Calculated properties

crystal & space group & case & theory & result \\
\hline
Sr2CaBN3 & P4/mmm & - & vdW-DF3-opt2 & lowest optical phonon at the zone centre (negative if imaginary) 45.93 cm⁻¹ \\
In5As4Sb & I-4m2, tetragonal & ε_[001] = +1.6%, uniaxial & PET-OMAD-S+D3(BJ) (machine-learned potential) & lowest optical phonon at the zone centre (negative if imaginary) 34.12 cm⁻¹ \\
Rh3In & Pm-3m, cubic & - & DFT-r2SCAN & lowest optical phonon at the zone centre (negative if imaginary) 122.4 cm⁻¹; electron-phonon coupling constant λ 0.603; electrons' mean free path at 300 K 4.297 nm \\
RbMgCl3 & Pm-3m & - & DFT-r2SCAN & lowest optical phonon at the zone centre (negative if imaginary) 73.77 cm⁻¹; mean electronic relative permittivity 2.708; long-wavelength refractive index (mean over directions) 1.646; birefringence (extraordinary less ordinary index) 0.000 \\
D022 HfAl3 & I4/mmm, tetragonal & - & PET-OMat-S (machine-learned potential) & lowest optical phonon at the zone centre (negative if imaginary) 140.1 cm⁻¹ \\
La3YO & Pm-3m & - & AM05 & lowest optical phonon at the zone centre (negative if imaginary) 92.70 cm⁻¹ \\
CuV2O6 & P-1, triclinic & ε_[001] = -1%, uniaxial & MACE-MPA-0+D3(BJ) (machine-learned potential) & lowest optical phonon at the zone centre (negative if imaginary) 100.9 cm⁻¹ \\
WZr3Si3Ge & Pm, monoclinic & - & DFT-PBEsol & lowest optical phonon at the zone centre (negative if imaginary) 111.8 cm⁻¹ \\